DFT results

1. trigonal Zr3S4SeTe (P3m1): r²SCAN+D3(BJ) volumetric mass density 4.604 g/cc, mean NN distance 2.627 Å, unit-cell edge length a 3.727 Å, lattice constant c 18.25 Å, mean Zr-site bond distance (CN = 6) 2.641 Å
2. Ga4Fe4C (I4/mmm): DFT (PBEsol) magnetic moment per atom 0.35 μB per atom
3. MnBPb (P21/m), spins up-down-up-down: optB86b-vdW+SOC density of states N(E) averaged over approximately EF ± 0.4 eV 0.654 states/eV per atom, largest local spin magnetic moment μ_spin 2.498 μ_B, highest atom-resolved orbital moment mL in absolute value 0.039 μ_B, energy difference ΔE with respect to the FM-initialised solution -51.48 meV per Mn atom
4. orthorhombic ordered Cd0.5Zn0.5Se (Pmc21): DFT-LDA (remark: doubtful: it includes the strain energy of another functional's geometry) E_f -0.57 eV per atom
5. orthorhombic Sc3MgO (Cmcm): vdW-DF3-opt2 density of states N(E) averaged over approximately EF ± 0.2 eV 0.807 states/eV per atom
6. ScAs (Pm-3m), on the lattice of ScSb: r2SCAN meta-GGA (remark: doubtful) average vF 3.027 10⁵ m/s
7. phi-AgIn2 (I4/mcm), +1% uniaxial strain along [110]: DFT (PBEsol) density of states N(E) averaged over approximately EF ± 0.2 eV 0.393 states/eV per atom
8. tetragonal TaTiO4 (I-4m2), +0.8% isotropic strain within the (001) plane: MACE-MPA-0 (machine-learned potential) E(ε) − E(0) 1.366 meV per atom, average in-plane stress (tensile positive) 2.184 GPa